DFT results

1. clean Al(111) surface, W atom (in C6O5W; bonded to 6 C, and to Al of the surface) of reacted W(CO)6 (split into C6O5W (on Al) and O (on Al)), coverage 0.91 per nm²: r2SCAN+rVV10 (remark: other products may be lower) smallest bond length d(W–C) 2.00 Å, W-C bond length (max) 2.34 Å, d(W–Al_surf) 2.77 Å, height along the surface normal, measured from the adsorbate-free slab's topmost heavy atom 3.4 Å